A15 V3Au (Pm-3n), under biaxial strain of +1.5% in the (111) plane, other dimensions fixed
functional: PBEsol
density of states within about 0.2 eV of the Fermi level: 1.794 states/eV per atom
energy relative to the unstrained cell: 8.609 meV/atom
mean in-plane stress, positive in tension: 6.350 GPa